In-Ga-O in the amorphous phase (In:Ga at. ratio 3:1), O atom (bonded to 4 In; 2.66 Å from the defect) at interstitial H (charge -1; as H on metal; nearest metals In at 1.9 Å, In at 1.9 Å, In at 2.4 Å, In at 3.1 Å and In at 3.2 Å) by LAK on r2SCAN geometries (remark: such values missed their lab check; a learned potential made the glass; usually not the lowest form at this charge; the sign means little, as η is near 1) -> ¹⁷O quadrupolar coupling constant C_Q -1.62 MHz
amorphous Ga-Zn oxide (Ga:Zn = 1:2), O atom (bonded to 1 Ga and 2 Zn at 1.81 to 1.97 Å), defect-free, quenched sample 4 by r2SCAN with semicore states (remark: such values missed their lab check; a learned potential made the glass) -> ¹⁷O quadrupolar coupling constant C_Q 5.13 MHz
amorphous indium gallium zinc oxide with an atomic ratio of In:Ga:Zn = 1:3:2, O atom (bonded to 1 In, 1 Ga and 2 Zn; 3.36 Å from the defect) at an O vacancy (charge 0; the missing O was bonded to 1 In and 2 Ga; nearest metals Ga at 1.8 Å, In at 1.8 Å, Ga at 2.8 Å, Ga at 3.3 Å and Zn at 3.3 Å) by LAK on r2SCAN geometries (remark: such values missed their lab check; a learned potential made the glass) -> ¹⁷O quadrupolar coupling constant C_Q -2.72 MHz
amorphous In-Zn oxide (In:Zn = 1:5), O atom (bonded to 2 In and 2 Zn; 2.94 Å from the defect) at interstitial H (charge -1; as a hydroxyl; nearest metals Zn at 2.3 Å, Zn at 2.3 Å, Zn at 2.6 Å, In at 2.6 Å and In at 2.6 Å) by HSE06 on r2SCAN geometries (remark: such values missed their lab check; a learned potential made the glass; metals trap two of the electrons, and in HSE06 such forms are almost never as stable as charge +1) -> ¹⁷O quadrupolar coupling constant C_Q 3.41 MHz